{"formula": "Ru2Ni", "sg": "P-3m1", "xc": "TM", "formation energy [eV per atom]": 0.17}
{"formula": "orthorhombic Ti2Al3", "sg": "Fdd2", "xc": "PBEsol+DMFT", "calculated band gap [eV]": 0.00}
{"formula": "AuSi2P3", "sg": "Imm2", "xc": "DFT (r2SCAN)", "lowest optical phonon at the zone centre (negative if imaginary) [cm⁻¹]": 41.31, "mean lattice thermal conductivity at 300 K [W/(m K)]": 9.039, "mean lattice thermal conductivity at 300 K with a single isotope of each element [W/(m K)]": 9.113}
{"formula": "GaAl2N3", "sg": "P63mc", "case": "at 4 GPa", "xc": "DFT (PBEsol)", "remark": "without LO-TO splitting", "highest zone-center phonon frequency [cm⁻¹]": 855}